[HSE06 at r2SCAN's lattice] monoclinic HfO2 in P21/c, Si on Hf's site next to Ti on Hf's site, charge 0, C1 symmetry: average distance between the defect Si atom and 3 neighboring O atoms = 1.660 Å
[PBEsol at r2SCAN's lattice] theta-Al2O3, (Hf_Al–Si_Al) defect complex, Cs geometry, charge q = -1: average distance between the defect Si atom and 3 neighboring O atoms = 1.733 Å
[r2SCAN meta-GGA] zircon-type HfSiO4, Si_Hf center, C1-symmetric defect with net charge -1: average distance between the defect Si atom and 3 neighboring O atoms = 1.750 Å, total spin moment m_spin = 1 μ_B
[PBEsol at r2SCAN's lattice] monoclinic ZrO2, (F_O–Si_Zr) defect complex, net charge -1, oxygen site of coordination number 4, defect symmetry C1: average distance between the defect Si atom and 3 neighboring O atoms = 1.780 Å, average distance between the defect F atom and 2 neighboring Zr atoms = 2.205 Å
[RPBE at r2SCAN's lattice] cubic Y2O3 in Ia-3, Si_Y center, C1-symmetric defect with net charge -1: average distance between the defect Si atom and 3 neighboring O atoms = 1.715 Å